monoclinic Na₄Cu₂S₃ (space group C2/m), NSP calculation
functional: DFT (r2SCAN)
D_calc: 2.52 g/cm³
energy of cohesion: 3.23 eV/atom

tetragonal ScNi₄B₂ (space group P4₂/mnm)
functional: DFT (r2SCAN)
formation enthalpy: -0.48 eV/atom

hexagonal Sr₃Sn₅ (space group P-62m)
functional: DFT (r2SCAN)
net magnetization: 0.00 Bohr magnetons per atom

orthorhombic NaBeH₃ (space group P2₁2₁2₁), start: r²SCAN
functional: GW (G₀W₀@r²SCAN)
computed electronic band gap: 8.20 eV

monoclinic Cr(OH)F₂·H₂O (space group P2₁)
functional: r²SCAN+U+rVV10
formation enthalpy: -1.88 eV/atom

orthorhombic Sr₄FeO₅ (space group Pmmn)
functional: r²SCAN+U
highest magnetic moment on any atom: 3.24 μB
magnetic polarization J: 0.00 T
E(lowest non-FM order) − E(FM): -53.7 meV per magnetic atom

KNaPdTe2 (space group Pmmn)
functional: hybrid DFT (HSE06)
computed direct band gap: 1.62 eV

orthorhombic NaNiF₃ (space group Cmcm)
functional: DFT-PBE
computed direct band gap: 1.75 eV